crystal; space group; system; functional; volume per atom [Å^3/atom]
rhombohedral Mg4SnSe2Te3; R3m; -2% biaxial strain in the (0001) plane; r2SCAN+rVV10; 24.3